Calculated properties

* K₅AgBi₂ [P6₃/mmc]: r2SCAN formation enthalpy -0.46 eV atom⁻¹
* NbSBr [Imm2]: r²SCAN+rVV10 theoretical band gap 0.26 eV
* Be2B3 [I-4]: PBE formation enthalpy -0.03 eV atom⁻¹
* NaFe(AsO4)(OH) [Cc]: r²SCAN+U site magnetic moment (max.) 4.01 Bohr magnetons, saturation magnetization 0.00 T, FM stabilisation energy against the most favourable competing order -65 meV per magnetic atom